DFT results

MgSiO3 (C2/m), +3% biaxial strain in the (001) plane by PBEsol => longest distance from Mg to its first shell of neighbours 2.367 Å, strain normal to the (001) plane -1.007 %